{"formula": "Zn2HgCd3Te6", "sg": "Cm, #8", "case": "+3% biaxial strain in the (100) plane, other dimensions held", "xc": "PBEsol", "E_strain [meV atom⁻¹]": 15.73, "mean in-plane stress (negative in compression) [GPa]": 2.455}
{"formula": "Ra2NaO6Br", "sg": "Fm-3m, #225", "case": "-1.5% biaxial strain in the (001) plane", "xc": "PET-MAD-S 1.6+D3(BJ) (machine-learned potential)", "E_strain [meV atom⁻¹]": 3.199, "mean in-plane stress (negative in compression) [GPa]": -2.428}
{"formula": "TaAsO5", "sg": "P4/nmm, #129", "case": "-3.6% uniaxial strain along [110]", "xc": "optB88-vdW", "E_strain [meV atom⁻¹]": 7.578, "uniaxial stress (+ tensile, − compressive) [GPa]": -5.133}
{"formula": "orthorhombic BaSi2", "case": "-3% uniaxial strain along [010]", "xc": "r2SCAN", "E_strain [meV atom⁻¹]": 4.488, "uniaxial stress (+ tensile, − compressive) [GPa]": -1.600}
{"formula": "half-Heusler TiCoSb", "sg": "F-43m", "case": "-3% uniaxial strain along [110], other dimensions held", "xc": "PET-OMAD-S (machine-learned potential)", "E_strain [meV atom⁻¹]": 11.30, "uniaxial stress (+ tensile, − compressive) [GPa]": -7.421}
{"formula": "SiC", "sg": "Cmmm", "case": "+6.75% shear strain between [010] and [100]", "xc": "vdW-DF3-opt1", "E_strain [meV atom⁻¹]": 2.716, "shear stress τ [GPa]": 0.947}
{"formula": "ordered CsPbICl1.5Br0.5", "sg": "Amm2, #38", "case": "+1.8% shear strain between [100] and [001]", "xc": "CAM-B3LYP", "E_strain [meV atom⁻¹]": 0.213, "shear stress τ [GPa]": 0.095}
{"formula": "ordered InP0.8Sb0.2", "sg": "Imm2, #44", "case": "-2.4% biaxial strain in the (100) plane", "xc": "PBEsol", "E_strain [meV atom⁻¹]": 11.37, "mean in-plane stress (negative in compression) [GPa]": -2.846}
{"formula": "rock-salt BaO", "sg": "Fm-3m", "case": "+2.4% uniaxial strain along [001]", "xc": "SevenNet-0 (machine-learned potential)", "E_strain [meV atom⁻¹]": 2.941, "uniaxial stress (+ tensile, − compressive) [GPa]": 1.720}
{"formula": "ZnIr2V", "sg": "P4/mmm, #123", "case": "+2% biaxial strain in the (001) plane", "xc": "HSE06", "remark": "doubtful", "E_strain [meV atom⁻¹]": 11.18}
{"formula": "InScSe2", "sg": "P63/mmc, #194", "case": "-1% biaxial strain in the (0001) plane", "xc": "B1WC", "E_strain [meV atom⁻¹]": 1.698, "mean in-plane stress (negative in compression) [GPa]": -0.962}
{"formula": "orthorhombic Sb2Se3", "sg": "Pnma, #62", "case": "-2% biaxial strain in the (010) plane", "xc": "HSE06+D3", "remark": "doubtful", "E_strain [meV atom⁻¹]": 2.994}
{"formula": "wurtzite AlN", "case": "+1.12% shear strain between [0001] and [11-20]", "xc": "PBEsol", "E_strain [meV atom⁻¹]": 0.455, "shear stress τ [GPa]": 1.249}
{"formula": "Y2C3N6", "sg": "C2/m, #12", "case": "+2.4% biaxial strain in the (001) plane, other dimensions held", "xc": "PET-OMat-S (machine-learned potential)", "E_strain [meV atom⁻¹]": 7.975, "mean in-plane stress (negative in compression) [GPa]": 3.905}
{"formula": "Al2GaYN4", "sg": "Pmm2, #25", "case": "+3.6% uniaxial strain along [010]", "xc": "PBEsol", "E_strain [meV atom⁻¹]": 4.973, "uniaxial stress (+ tensile, − compressive) [GPa]": 3.366}
{"formula": "ordered In0.5Ga0.5As0.75Sb0.25", "sg": "P3m1, #156", "case": "+1.6% uniaxial strain along [1-100], other dimensions held", "xc": "GFN1-xTB (tight binding)", "E_strain [meV atom⁻¹]": 1.436, "uniaxial stress (+ tensile, − compressive) [GPa]": 1.124}
{"formula": "Zn2MgO3", "sg": "I-4m2, #119", "case": "-2% biaxial strain in the (001) plane", "xc": "r2SCAN", "E_strain [meV atom⁻¹]": 3.356, "mean in-plane stress (negative in compression) [GPa]": -2.227}
{"formula": "Ag2LaGeSi", "sg": "I4mm, #107", "case": "-1.2% biaxial strain in the (001) plane", "xc": "SevenNet-0 (machine-learned potential)", "E_strain [meV atom⁻¹]": 1.913, "mean in-plane stress (negative in compression) [GPa]": -1.280}
{"formula": "Al3NP2", "sg": "P-4m2, #115", "case": "+1.5% uniaxial strain along [001]", "xc": "PET-MAD-S 1.6 (machine-learned potential)", "E_strain [meV atom⁻¹]": 1.209, "uniaxial stress (+ tensile, − compressive) [GPa]": 1.632}
{"formula": "Sn2PtPdS8", "sg": "P-1, #2", "case": "+3.6% biaxial strain in the (100) plane, other dimensions held", "xc": "rev-vdW-DF2", "E_strain [meV atom⁻¹]": 28.86, "mean in-plane stress (negative in compression) [GPa]": 5.672}
{"formula": "ordered Sc0.5Ga0.25Al0.25N", "sg": "P2/m, #10", "case": "+2% uniaxial strain along [100]", "xc": "PBEsol", "E_strain [meV atom⁻¹]": 3.828, "uniaxial stress (+ tensile, − compressive) [GPa]": 6.216}
{"formula": "ordered Mg0.6Zn0.4Te", "sg": "I-4m2, #119", "case": "+2.25% uniaxial strain along [001]", "xc": "LDA", "E_strain [meV atom⁻¹]": 1.620, "uniaxial stress (+ tensile, − compressive) [GPa]": 0.777}
{"formula": "β-cristobalite SiO2", "sg": "I-42d, #122", "case": "+1% uniaxial strain along [110]", "xc": "PET-MAD-S 1.6+D3(BJ) (machine-learned potential)", "E_strain [meV atom⁻¹]": 0.428, "uniaxial stress (+ tensile, − compressive) [GPa]": 0.852}
{"formula": "CaClI", "sg": "C2/m", "case": "+1.5% uniaxial strain along [001]", "xc": "PBEsol+D3", "E_strain [meV atom⁻¹]": 0.591, "uniaxial stress (+ tensile, − compressive) [GPa]": 0.399}
{"formula": "stannite-type ZnCu2GeSe4", "case": "+2% biaxial strain in the (001) plane", "xc": "LDA", "E_strain [meV atom⁻¹]": 4.024, "mean in-plane stress (negative in compression) [GPa]": 1.558}
{"formula": "ordered Sr2AsCl0.5Br0.5", "sg": "P2/m, #10", "case": "+1% biaxial strain in the (100) plane", "xc": "PBEsol", "E_strain [meV atom⁻¹]": 1.246, "mean in-plane stress (negative in compression) [GPa]": 0.636}
{"formula": "In2NiAgAu2", "sg": "C2, #5", "case": "+3% biaxial strain in the (010) plane", "xc": "PET-OMat-S (machine-learned potential)", "E_strain [meV atom⁻¹]": 9.835, "mean in-plane stress (negative in compression) [GPa]": 2.543}
{"formula": "In2Al5As4P3", "sg": "R3m", "case": "-1% biaxial strain in the (0001) plane", "xc": "PBEsol", "E_strain [meV atom⁻¹]": 2.267, "mean in-plane stress (negative in compression) [GPa]": -1.587}
{"formula": "ordered ZnS0.75Te0.25", "sg": "R3m, #160", "case": "-3% uniaxial strain along [0001]", "xc": "PBEsol", "E_strain [meV atom⁻¹]": 6.568, "uniaxial stress (+ tensile, − compressive) [GPa]": -3.254}
{"formula": "Mo2YLaN6", "sg": "Amm2, #38", "case": "-2.25% biaxial strain in the (010) plane, other dimensions held", "xc": "r2SCAN", "E_strain [meV atom⁻¹]": 14.40, "mean in-plane stress (negative in compression) [GPa]": -7.468}
{"formula": "ordered Hg0.8Zn0.2Se0.4Te0.6", "sg": "Imm2, #44", "case": "+1.5% shear strain between [001] and [010]", "xc": "HSEsol", "E_strain [meV atom⁻¹]": 0.514, "shear stress τ [GPa]": 0.361}
{"formula": "Ga2BN2P", "sg": "Imm2, #44", "case": "+2% uniaxial strain along [001]", "xc": "PBEsol", "E_strain [meV atom⁻¹]": 3.331, "uniaxial stress (+ tensile, − compressive) [GPa]": 4.765}